gaseous NbMe3, name: trimethylniobium | PBE0-D3(BJ)//ωB97X-D3(BJ) (remark: the singlet is spin-contaminated, so the true gap may differ much) | electronic energy of the singlet relative to the triplet 0.22 eV
non-crystalline In–Ga–Zn oxide with [In]:[Ga]:[Zn] = 1:3:2, O atom (bonded to 1 In, 1 Ga and 1 Zn; 3.00 Å from the defect) at an O vacancy (charge 0; the missing O was bonded to 2 In and 1 Ga; nearest metals Ga at 1.6 Å, In at 1.7 Å, In at 2.2 Å, Zn at 2.7 Å and Ga at 2.7 Å) | r2SCAN (remark: such values missed their lab check; a learned potential made the glass) | quadrupole coupling C_Q of ¹⁷O 3.49 MHz | field-gradient asymmetry η 0.46